DFT results

Compound & Space group & System & Functional & E$_{f}$ [eV] \\
\hline
P$_{4}$Ru$_{6}$Y & P-6m2, #187 & neutral P on the Ru site (P$_{Ru}$) (11-fold site), supercell size: 33 atoms, reference: pure elements & GGA-PBEsol & 1.52 \\
RuCo3Ge3Si & R3 & neutral Ge vacancy, 32-atom cell, from the pure elements & r²SCAN & 1.07 \\